Simulation summary

the ZnSiSb2(11-20) surface (R3m, No. 160) (slab thickness = 6.4 Å) was studied in PBEsol, where its mean distance to the nearest neighbour equals 2.552 Å, its distance between the film's outermost nuclei equals 5.004 Å and its shortest distance between two atoms equals 2.406 Å.
The (10-10) face of sudburyite (palladium antimonide) (slab thickness = 10.5 Å) was studied in PET-OMat-S (machine-learned potential), where its surface energy equals 0.55 J/m².
the NiFe2(100) surface (C2/m, No. 12) (slab thickness = 18.4 Å) was studied in r2SCAN, where its density of states within about 0.2 eV of the Fermi level equals 0.681 states/eV per atom, its spin polarisation near the Fermi level equals -60.55 % and its largest spin moment on one atom equals 3.040 μB.
Within PBE, an Ir dopant on a Co site (site 1 of 3) in Al6Co5Ru (P4/mmm, No. 123) (on 1 of 10 sublattice sites) is found to have a lattice constant a of 4.100 Å, a lattice constant c of 8.679 Å, a mean distance from the doped site to its 8 nearest neighbours of 2.548 Å and a change in volume per atom of 1.664 %.
the corundum-type indium(III) oxide(0001) surface (R-3c, No. 167) (slab thickness = 9.7 Å) was studied in revPBE, where its ionization potential equals 6.40 eV. In the lab, In2O3 (Ia-3) shows an ionisation energy of 8.15 eV.
H4NBr phase IV was studied in PBE0@PBE, where its calculated band gap equals 6.15 eV.
A neutral vacancy on the O sublattice (next to 4 Y) in pyrochlore yttrium ruthenate (44-atom supercell) was studied in LDA (remark: doubtful), where its net spin moment of the cell equals 1.024 μB and its largest spin moment on one atom equals 0.191 μB.
the Si2GeSn(11-20) surface (R3m, No. 160) (H-terminated 4.1 Å slab) was studied in r2SCAN, where its distance between the film's outermost nuclei other than H equals 2.132 Å and its shortest distance between two atoms other than H equals 2.385 Å.
A neutral vacancy on the O sublattice (site 3 of 3) in MnMg4O5 (R-3m, No. 166) (40-atom supercell) was studied in LDA, where its calculated gap between filled and empty levels equals 0.000 eV.
Within PBEsol, the Sn2CuAu(10-10) surface (P-3m1, No. 164) (slab thickness = 14.7 Å) is found to have a work function of 4.32 eV.
A neutral vacancy on the S sublattice (next to 3 Ga) in Ga3InSe2S2 (P3m1, No. 156) (32-atom supercell) was studied in PBE+D3(BJ), where its mean outward shift of the defect site's first shell of neighbours equals -0.128 Å and its largest shift of a host atom equals 0.128 Å.
TiBr2Cl2 (C2, No. 5) was studied in LDA, where its volume equals 24.7 Å³ per atom.
Hf2S2SeTe (Pm, No. 6) was studied in PBE+D3(BJ), where its energy of formation equals -1.38 eV per atom.
Within r2SCAN, an Al dopant on a Si site in Ge3Si3N8 (P-6, No. 174) (on 1 of 6 sublattice sites) (remark: doubtful: the moment doesn't fit the electron count, so bands are partly filled on this k-mesh) is found to have a net spin moment of the cell of 0.519 μB and a largest spin moment on one atom of 0.133 μB.
Within PBEsol, NbTaLu2O8 (P2, No. 3) (remark: doubtful: it includes the strain energy of another functional's geometry) is found to have an energy of formation of -3.27 eV per atom.
Within PBE, a neutral H interstitial in dinickel boride (I4/mcm, No. 140) (24-atom supercell) is found to have a largest shift of a host atom of 0.042 Å.
the CoAl2Ru(110) surface (Fm-3m, No. 225) (slab thickness = 6.2 Å) was studied in PBE (remark: doubtful: it includes the strain energy of another functional's geometry), where its surface energy equals 2.26 J/m².
A sheet of Ge4TeSe3 was studied in PBE, where its calculated band gap equals 1.01 eV.
A neutral vacancy on the N sublattice in willemite-II silicon nitride (28-atom supercell) was studied in PBE, where its net spin moment of the cell equals 1 μB and its largest spin moment on one atom equals 0.047 μB.
Within HSE06, Ge5STe4 (Cm, No. 8) is found to have a calculated band gap of 0.88 eV.
Within r2SCAN, Ag4Br3Cl (P-43m) is found to have a mean electronic relative permittivity of 3.874, a long-wavelength refractive index (mean over directions) of 1.968 and a birefringence (extraordinary less ordinary index) of 0.000.
Within PBEsol, Cd10Hg2SeSTe10 (P1) is found to have a volume of 33.0 Å³ per atom.
Within PBE, a neutral P interstitial in GaP (C2/m) (under -1% of biaxial strain in the (11-20) plane, 36-atom cell, Ga-rich) (remark: doubtful: it includes the strain energy of another functional's geometry) is found to have a defect formation energy of 4.04 eV.
A neutral H interstitial in Ga8Se7S (P3m1) (48-atom cell, from the pure elements) was studied in PET-OMat-S+D3(BJ) (machine-learned potential), where its defect formation energy equals 0.84 eV.
A neutral vacancy on the Hf sublattice (site 1 of 2) in Zr2Hf2C3 (R3m, No. 160) (28-atom supercell) was studied in PBE, where its density of states within about 0.4 eV of the Fermi level equals 0.518 states/eV per atom.
the aluminum monoxycarbide(11-20) surface (P-6m2, No. 187) (slab thickness = 5.2 Å) was studied in r2SCAN, where its ionization potential equals 4.98 eV.
Within HSEsol, a S dopant on a Se site (next to 3 Cd and 1 Hg) in HgCdSe2 (P3m1, No. 156) (on 1 of 18 sublattice sites) is found to have a calculated widest gap near the Fermi level of 0.496 eV and a calculated gap between filled and empty levels of 0.496 eV.
Within r2SCAN, the Ge2SiC(11-20) surface (P3m1, No. 156) (slab thickness = 8.8 Å) is found to have an electron affinity of 4.65 eV.
Within PBE, a (100)-oriented film of ReVSi4 (film thickness ca. 8 Å, Miller indices {001} in the underlying tetragonal lattice, Ga substitution at the outermost Si positions) is found to have a work function of 3.57 eV.
Within SevenNet-0 (machine-learned potential), Zn5CdS6 (P3m1, No. 156) is found to have an elastic constant C44 of 22.69 GPa, a Poisson's ratio (Hill average) of 0.323, a longitudinal speed of sound in a polycrystal of 4.956 km/s, a transverse speed of sound in a polycrystal of 2.532 km/s and an elastic Debye temperature of 305.3 K.
A Zn dopant on a Si site in TiGeSi (Fdd2, No. 43) (on 1 of 12 sublattice sites) was studied in r2SCAN (remark: doubtful: it includes the strain energy of another functional's geometry), where its substitution energy equals 0.61 eV.
the silica(010) surface (Cc, No. 9) (slab thickness = 13.2 Å) was studied in PBE, where its ionization potential equals 6.53 eV. In the lab, SiO2 (amorphous) shows an ionisation energy of 9.4 eV.